First-principles data

According to r²SCAN, Fe2PtNi in No. 47 has a total magnetic moment per atom of 1.74 Bohr magnetons per atom.

At the GGA-PBEsol level, Mn2Co3Ni3 in Pmm2 shows a total magnetic moment per atom of 0.86 Bohr magnetons per atom.